{"compound": "Ta2NbSiC4", "space_group": "#156", "system": "(11-20)-oriented surface, 8.2 Å thick", "method": "hybrid DFT (HSE06)", "work function [eV]": 4.0}